Simulation summary

crystal; space group; system; theory; remark; result
SnSiO₄; F4̄3m; -; PBEsol+U; doubtful; hole mass (harmonic mean over directions) 2.468 m_e
B₅P₃As₂; R3m; +1% biaxial strain in the (0001) plane; GFN1-xTB (tight binding); -; "hole mass (harmonic mean over directions) 0.232 m_e; energy relative to the unstrained cell 3.134 meV/atom; mean in-plane stress, positive in tension 3.942 GPa"